Computed values

the reaction SiBr3I* → SiBr2I* + Br* on Si-terminated HfSi(210) (axes b < c < a) by optB88-vdW//rev-vdW-DF2 (remark: not checked against measurements; an adsorbate has partly split; a pose with a barely broken bond is lower) → reaction energy (each species adsorbed separately) -0.96 eV
surface reaction CHCHCCCH_ads → C2H2_ads + CHCC_ads at the Co/Si-terminated (110) surface of CoSi2 by rev-vdW-DF2 (remark: not checked against measurements; the surface itself rearranges) → reaction energy (each species adsorbed separately) 0.16 eV
elementary step SiHI2* → SiI2* + H* on the Si-terminated (110) surface of Mo3Si at a preadsorbed Si coverage of 11.8 nm⁻², 1.35 nm² cell by r2SCAN+rVV10//rev-vdW-DF2 (remark: not checked against measurements; the surface itself rearranges; an adsorbed state may be short-lived) → reaction energy (each species adsorbed separately) -0.19 eV
reaction H2* + F* → HF* + H* on Si-terminated ZrSi2(021) (axes c < a < b) by RPBE//rev-vdW-DF2 (remark: not checked against measurements) → reaction energy (each species adsorbed separately) 0.54 eV